| Crystal | Symmetry | Case | Method | Remark | Result | observed |
|---|---|---|---|---|---|---|
| Ni3PdPt2Si3 | Amm2 | - | PBE | - | electronic DOS in a window of about ±0.4 eV centered on the Fermi energy 0.271 states/eV per atom; Pd₄Pt₂Si₃–Ni₄Pt₂Si₃ mixing energy (Amm2 endmembers as reference) 50.85 meV/atom | - |
| Zr₃Cu₄Si₂ | P6̄2m, #189 | arsenic-for-silicon substitution, 16.7% As substitution | PBE | - | electronic DOS in a window of about ±0.4 eV centered on the Fermi energy 0.420 states/eV per atom | - |
| Ni₃Cu₂Ag₃Sn₄ | P2/m, #10 | - | PBE | - | electronic DOS in a window of about ±0.4 eV centered on the Fermi energy 0.417 states/eV per atom | - |
| Au₅Sb | R32, #155 | silicon-for-antimony substitution, substitution level 1/4 | LDA | doubtful | electronic DOS in a window of about ±0.4 eV centered on the Fermi energy 0.280 states/eV per atom | - |
| Heusler LiPd2Ge | Fm-3m | neutral Pd vacancy, 32-atom cell | LDA | - | electronic DOS in a window of about ±0.4 eV centered on the Fermi energy 0.409 states/eV per atom | - |
| NbW₃Se₈ | Pmm2, #25 | neutral selenium vacancy defect (site 4 of 4), cell size N_atoms = 24 | r2SCAN+rVV10 | - | electronic DOS in a window of about ±0.4 eV centered on the Fermi energy 0.173 states/eV per atom | - |
| Ti2Rh | I4/mcm | Ag substituting for Rh, 25% Ag | PBEsol | - | electronic DOS in a window of about ±0.4 eV centered on the Fermi energy 1.536 states/eV per atom | - |
| VTaNbC₃ | P3m1, #156 | - | PBEsol | - | electronic DOS in a window of about ±0.4 eV centered on the Fermi energy 0.423 states/eV per atom | - |
| InLiO | P4/mmm, #123 | cadmium-for-indium substitution, -1.5% biaxial strain in the (001) plane (indexed on the ordered cell), 1 in 8 | LAK | - | electronic DOS in a window of about ±0.4 eV centered on the Fermi energy 0.158 states/eV per atom | - |
| TiNbAlC | P3̄m1, #164 | molybdenum-for-titanium substitution, substitution level 1/8 | r2SCAN | - | electronic DOS in a window of about ±0.4 eV centered on the Fermi energy 0.351 states/eV per atom | - |
| W3MoB8 | P3m1 | - | optB88-vdW | - | electronic DOS in a window of about ±0.4 eV centered on the Fermi energy 0.284 states/eV per atom | - |
| Mg2AgAu | P4/mmm | - | PBE+D4 | - | electronic DOS in a window of about ±0.4 eV centered on the Fermi energy 0.275 states/eV per atom | - |
| Co₂PBr | P6̄m2, #187 | - | PBEsol | doubtful | electronic DOS in a window of about ±0.4 eV centered on the Fermi energy 0.583 states/eV per atom | - |
| tetragonal WSi2 | I4/mmm | Sn substituting for Si, under +2% of biaxial strain in the (001) plane, 25% Sn | PBEsol+SOC | - | electronic DOS in a window of about ±0.4 eV centered on the Fermi energy 0.180 states/eV per atom | - |
| MgYLu | C2, #5 | - | r2SCAN+rVV10 | - | electronic DOS in a window of about ±0.4 eV centered on the Fermi energy 1.207 states/eV per atom | - |
| HfNbSnS6 | P3m1 | Ta substituting for Hf, 1 in 4 | r2SCAN+rVV10+SOC | - | electronic DOS in a window of about ±0.4 eV centered on the Fermi energy 0.304 states/eV per atom | - |
| NiAs-type CrSb | P63/mmc | - | PBE | - | electronic DOS in a window of about ±0.4 eV centered on the Fermi energy 0.573 states/eV per atom; near-EF spin polarization 33.81 %; maximum atom-resolved spin moment 2.839 μB | ordered moment 2.7 μB (B8_1 (NiAs type), for Cr, given as 2S, below Neel point, neutron diffraction) |
| NbMoSe2S2 | P3m1 | - | PBE | - | electronic DOS in a window of about ±0.4 eV centered on the Fermi energy 0.386 states/eV per atom | - |
| Be₁₂Ta | C2/m, #12 | - | PBE | - | electronic DOS in a window of about ±0.4 eV centered on the Fermi energy 0.188 states/eV per atom | - |
| TaMoCN | P6̄m2, #187 | phosphorus-for-nitrogen substitution, substitution level 1/8 | r2SCAN | - | electronic DOS in a window of about ±0.4 eV centered on the Fermi energy 0.498 states/eV per atom | - |
| ordered W₀.₅Mo₀.₅Al₅ | P312, #149 | neutral aluminum vacancy defect (site 2 of 5), cell size N_atoms = 36 | PBEsol | - | electronic DOS in a window of about ±0.4 eV centered on the Fermi energy 0.284 states/eV per atom | - |
| Hf₃ZrTi₂N₆ | P2/m, #10 | neutral interstitial carbon, cell size N_atoms = 24 | LDA | - | electronic DOS in a window of about ±0.4 eV centered on the Fermi energy 0.316 states/eV per atom | - |
| Ti₂CGe MAX phase | P6₃/mmc, #194 | molybdenum-for-titanium substitution, substitution level 1/16 | PBEsol | - | electronic DOS in a window of about ±0.4 eV centered on the Fermi energy 0.443 states/eV per atom | - |
| SrHfCu₂Sb₄ | P4mm, #99 | neutral antimony vacancy defect (site 2 of 3), cell size N_atoms = 32 | PBE | - | electronic DOS in a window of about ±0.4 eV centered on the Fermi energy 0.367 states/eV per atom | - |